First-principles data

Compound & Method & Shortest Mo-P distance (centre to ligand) [Å] & Longest Mo-P distance (centre to ligand) [Å] & Intrinsic atomic orbital charge on the central Mo [e] & Bader charge on the central Mo [e] \\
\hline
gaseous Mo(PF3)4 & PBE0-D3(BJ) & 2.216 & 2.345 & -0.43 & 0.60 \\